Calculated properties

Formula  Space group  Case  Functional  Distance from the Li atom to its nearest neighbour, Te (charge +1) [Å]
Bi₃SbTe₆  No. 166  Li at an interstitial site (Liᵢ), atomically ordered alloy  HSE06  2.90